V_O–2H complex in low-density a-InGaZnO4 (5.53 g/cm³), mean of the values at the individual sites by DD-PBE0 (remark: a learned potential made the glass; not checked against measurements) -> (2+/0) CTL below the CBM 0.14 eV, thermodynamic transition level ε(+2/0) measured downwards from the CBM, after any downhill hop in each charge state 0.14 eV